* Pd2Al (Pnma), (001) surface, 3.9 Å film: mTASK work function φ 4.0 eV
* (110)-oriented tetragonal Ba4MgIn surface (P4/mmm, no. 123), 12.0 Å thick layer: PBEsol work function φ 2.6 eV
* HgAsP, thin (11-20)-oriented layer, slab thickness of about 9 Å, indexed in the ordered cell, P atoms nearest the surface replaced with Bi: SG4 work function φ 3.9 eV
* Rh3Ni4, (001) film, about 12 Å thick ({100} on the underlying cubic axes), with Co for the outermost Rh: PBEsol work function φ 4.7 eV
* (100)-oriented tetragonal La2Ni2In surface (P4/mbm, no. 127), 7.5 Å thick layer: PBEsol work function φ 2.7 eV
* Ru5Rh, (100) film, about 12 Å thick ({10-11} on the underlying hexagonal axes), with Ag for the outermost Ru: PBEsol work function φ 5.0 eV
* (0001)-oriented rhombohedral PtPd3Bi8 surface (R-3, no. 148), 11.7 Å thick layer: HISS work function φ 4.0 eV
* (0001)-oriented trigonal Fe2Ga3 surface (P-3m1, no. 164), 19.5 Å thick layer: HSE06 work function φ 4.7 eV
* (100)-oriented tetragonal LaAg2Si2 surface (I4/mmm, no. 139), 6.4 Å thick layer: r2SCAN+D3(BJ)+SOC work function φ 3.9 eV
* (101)-oriented tetragonal Ag2Cu surface (P4/nmm, no. 129), 8.2 Å thick layer: LDA work function φ 4.8 eV
* (0001)-oriented hexagonal CrCo3 surface (P63/mmc, no. 194), 3.9 Å thick layer: LDA+SOC (remark: doubtful) work function φ 5.4 eV
* Rh2CoSe6 (C2/m), (100) surface, 9.1 Å film: r2SCAN work function φ 5.0 eV
* VNi3, thin (10-10)-oriented layer, thickness ~8 Å, Cu replacing the outermost Ni atoms: PBEsol work function φ 4.8 eV
* (001)-oriented orthorhombic AgInBi surface (Immm, no. 71), 5.9 Å thick layer: r2SCAN+SOC (remark: doubtful) work function φ 4.1 eV
* FeCo3Pd2 (P-3m1), (10-10) surface, 9.0 Å film: HSEsol work function φ 4.6 eV
* (100)-oriented orthorhombic Pd4BiAs3 surface (Imm2, no. 44), 9.7 Å thick layer: rev-vdW-DF2 work function φ 4.9 eV
* (010)-oriented monoclinic FeSeO surface (P21/c, no. 14), 5.2 Å thick layer: PBEsol work function φ 5.4 eV
* (100)-oriented tetragonal MgSc2Au2 surface (P4/mbm, no. 127), 7.6 Å thick layer: MS-B86bl work function φ 3.6 eV
* (11-20)-oriented rhombohedral IrRh2Pt surface (R-3m, no. 166), 4.1 Å thick layer: MS0 work function φ 4.7 eV
* (11-20)-oriented rhombohedral AlSnS2 surface (R-3m, no. 166), 6.9 Å thick layer: HSE06 work function φ 5.7 eV
* BaPd2Ag4 (I4/mmm), (100) surface, 10.5 Å film: r2SCAN+SOC work function φ 3.6 eV
* (10-10)-oriented hexagonal Pd6Ge2S surface (P-62m, no. 189), 12.0 Å thick layer: HSE06 work function φ 4.6 eV
* Mn2Rh3Sb (P-3m1), (11-20) surface, 8.7 Å film: HSEsol work function φ 4.7 eV
* (110)-oriented tetragonal Mg5Pd4Ni surface (P4/mmm, no. 123), 8.5 Å thick layer: HISS work function φ 3.9 eV